crystal & space group & theory & result \\
\hline
lanthanum indium oxide (La$_{4}$In$_{2}$O) & I4/mmm & r²SCAN & abs(C$_{Q}$) for O 3.10 MHz; highest zero-field quadrupole resonance frequency of the O nuclei 0.931 MHz \\
potassium silver aluminum chloride (KAgAl$_{2}$Cl$_{8}$) & R$\bar{3}$ & r2SCAN+rVV10 & chlorine 3p band centre (filled states only, valence band top at zero) -2.39 eV \\